Computed values

According to r2SCAN, orthorhombic Ta2WSi6 (C222) has an average DOS within approximately ±0.4 eV of the Fermi level of 0.258 states/eV per atom. At the PBE level, trigonal Zn3SSeTe(11-20) (P3m1) (6.1 Å thick layer) shows an avg. NN distance rNN of 2.405 Å, a separation of the film's two opposite outermost atomic planes of 4.822 Å and a minimum interatomic distance of 2.284 Å. At the AM05 level, hexagonal ZrNbN2(11-20) (P-6m2) (9.1 Å thick layer) (remark: doubtful: it includes the strain energy of another functional's geometry) shows a γ_surf of 2.74 J/m². According to r2SCAN+D3(BJ), an atomically thin sheet of hexagonal indium monotelluride (InTe) (P6_3/mmc) (1L nanosheet) has a hole effective mass mh* harmonically averaged over directions of 3.220 m_0. According to PBE+D3(BJ), trigonal ordered AlSe0.75S0.25 (P3m1) has a calculated largest gap near EF of 1.149 eV and a calculated energy gap between occupied and unoccupied states of 1.149 eV. At the PBE level, orthorhombic ZrGe2O6 (C222) (remark: doubtful) shows a hole effective mass mh* harmonically averaged over directions of 2.857 m_0. According to optB88-vdW, Mg8S4Se3Te (P3m1) has a calculated largest gap near EF of 0.983 eV and a calculated energy gap between occupied and unoccupied states of 0.983 eV. At the PBEsol level, orthorhombic PdNiGe2(010) (Pmn2_1) (16.7 Å thick layer) shows a calculated VBM–CBM gap of 0.00 eV.